Calculated properties

Task: estimate the DFT-PBEsol result for ordered Sc$_{0.5}$Ga$_{0.5}$N (space group P3m1, no. 156) (under biaxial strain of -2% in the (0001) plane) (remark: doubtful).
Answer: hole effective mass (harmonic mean over directions) 5.210 m_0